Simulation summary

With PBEsol ΔSCF on r²SCAN+rVV10 geometries, we obtain for a surface O atom (bonded to H and 2 Al, and to Br of the adsorbate; donating 2 H bonds to O; 0.1 Å above the adsorbate-free surface's top heavy atom) beside intact adsorbed BrF3 on hydroxylated α-Al2O3(0001) surface with 15.3 bridging OH groups per nm² (at a coverage of 0.73/nm²) (remark: its lab check passed, but had no case like this) a core-level O 1s binding energy (from the vacuum level of the adsorbate-free surface, calibrated to one measured line) of 536.16 eV and a core-level O 1s binding-energy shift (relative to the substrate's own line) of 1.82 eV.
With HSE06 ΔSCF on r²SCAN+rVV10 geometries, we obtain for a surface O atom (bonded to Si, and to Hf of the adsorbate; 0.3 Å below the adsorbate-free surface's top heavy atom) beside the adsorbed product of the step O-HfI3* + NH3 → O-HfI2(NH2)* + HI (earlier: HfI4 binds at O-H and loses I as HI) on α-cristobalite SiO2(101) surface with 4.9 single silanol groups per nm² (at a coverage of 0.61/nm²) (remark: its lab check passed, but had no case like this; the product may have lower forms) a core-level O 1s binding energy (from the vacuum level of the adsorbate-free surface, calibrated to one measured line) of 537.07 eV and a core-level O 1s binding-energy shift (relative to the substrate's own line) of -0.88 eV.
Calculations on a surface O atom (bonded to H, O and Hf; donating an H bond to F; 0.2 Å below the adsorbate-free surface's top heavy atom) beside reacted XeF2 (split into Xe (on Hf) and 2 × F (on Hf)) on hydroxylated m-HfO2(-111) slab with 2.3 singly coordinated and 2.3 bridge-bonded OH groups per nm² of surface (at a coverage of 0.76/nm²) with PBEsol ΔSCF on r²SCAN+rVV10 geometries (remark: its lab check passed, but had no case like this; other products may be lower; less sure, as electrons probably drifted into a level that the hole pulls down) yield a core-level O 1s binding energy (from the vacuum level of the adsorbate-free surface, calibrated to one measured line) of 538.86 eV and a core-level O 1s binding-energy shift (relative to the substrate's own line) of 3.51 eV.
With PBEsol ΔSCF on r²SCAN+rVV10 geometries, we obtain for an O atom (in OH; bonded to H, and to Si of the surface; accepting an H bond from O) of reacted H2O2 (split into OH (on Si) and OH (on Co and Si)) on pristine CoSi2(111) terminated by a complete Si–Co–Si triple layer (at a coverage of 0.91/nm²) (remark: its lab check passed, but had no case like this; other products may be lower) a core-level O 1s binding energy (from the Fermi level, calibrated to one measured line) of 531.67 eV.
With RPBE ΔSCF on r²SCAN+rVV10 geometries, we obtain for a surface O atom (bonded to 3 Ru, and to Mo of the adsorbate; 0.4 Å above the adsorbate-free surface's top heavy atom) beside the adsorbed product of the step MoO2Cl2 → MoO2Cl* + Cl* on Ru(0001), with a quarter layer of O in hcp hollows (2×2) (coverage 0.99 per nm²) (remark: its lab check passed, but had no case like this; the product may have lower forms) a core-level O 1s binding energy (from the Fermi level, calibrated to one measured line) of 530.49 eV.
Calculations on an added O atom (bonded to 6 W at 1.96 to 2.52 Å; 3.0 Å into the electrode from the electrode's outer plane that the polarization points towards) at interstitial O (3.0 Å into the electrode from the electrode's outer plane that the polarization points towards) in a stack of o-phase Hf0.5Zr0.5O2 with W(001) top and bottom electrodes and 6.0 added O per nm² with r²SCAN ΔSCF (remark: atoms' shifts narrowly missed their lab check; one small model of the interface; the stack has a lower, rebuilt form) yield a core-level O 1s binding energy (from the Fermi level, calibrated to one measured line) of 532.38 eV.